First-principles data

An N atom (in a molecule with no bond to the surface; bonded to 2 C and Si; accepting an H bond from O) of intact adsorbed SiMe2(NMe2)2 on α-cristobalite SiO2(101) surface with 4.9 single silanol groups per nm² (surface concentration Γ = 0.61 nm⁻²) was studied in PBEsol ΔSCF on r2SCAN+rVV10 geometries (remark: its lab check passed, but had no case like this), where its N 1s BE (vs. E_vac of the adsorbate-free surface, one-point calibration to experiment) equals 404.54 eV.